DFT results

PET-OMat-S (machine-learned potential) gives MnFePdNi (Pmmm) an E<sub>f</sub> of -0.03 eV atom⁻¹. r²SCAN-L predicts that MgLi<sub>2</sub>SiS<sub>4</sub> (I-42m) has an E<sub>f</sub> of -1.30 eV atom⁻¹. PBEsol gives IrRh<sub>3</sub>Al<sub>12</sub> (Imm2) (applied [100]–[001] shear of +1.8%) a mean density of states in a window of roughly ±0.4 eV centred on E<sub>F</sub> of 0.223 states/eV per atom, an energy relative to the unstrained structure of 0.437 meV atom⁻¹ and a τ<sub>shear</sub> of 0.570 GPa. rVV10 predicts that MnCoO<sub>4</sub> (P2<sub>1</sub>) (remark: doubtful) has a unit cell dimension a of 2.862 Å, a b lattice parameter of 8.802 Å, a c of 4.961 Å, a crystal density of 4.726 g/cm³, an avg. NN distance r<sub>NN</sub> of 1.899 Å and a cell angle beta (conventional cell) of 90.23 °.